First-principles data

tantalum pentoxide (Ta2O5) (I4/mmm) | GGA-PBE (remark: without LO-TO splitting) | highest optical phonon frequency at Γ: 1021 cm⁻¹
Y2FeCoO6 (P21/c) | PBE+U | net magnetic moment μ: 0.50 μB/atom
LuYNi2In (Amm2), +3% biaxial strain in the (100) plane, other dimensions held | GGA-PBEsol | average nearest-neighbor distance ⟨d_NN⟩: 2.651 Å | shortest Lu–X distance (X in the first shell): 2.777 Å | longest Lu bond length in the first coordination shell: 2.853 Å
layered hexagonal aluminum nitride, at p = 10 GPa | HSE06@PBE | calculated band gap E_g: 5.09 eV [experiment: AlN (phase not stated) at ambient pressure: band gap = 6.2 eV (extrapolated to 0 K, Varshni fit)]